Simulation summary

When the band of the torsion of OH bonded to Si (one mode per cell) at the reacting site after the step O-H* + HfCp(NMe2)3 → O-Hf(C5H5)(NMe2)2* + HNMe2 on α-cristobalite SiO2(101) with 4.9 single silanols per nm² (1.6 nm² cell) is calculated with rev-vdW-DF2 (remark: such values missed their lab check in r2SCAN+rVV10; the product may have lower forms), the harmonic wavenumber is 1006 cm-1.